Ti2Ta [P6/mmm], (10-11) surface plane, 4.5 Å thick / PBEsol+DMFT / largest instantaneous d-electron local moment 1.681 μ_B / mass enhancement factor 1.208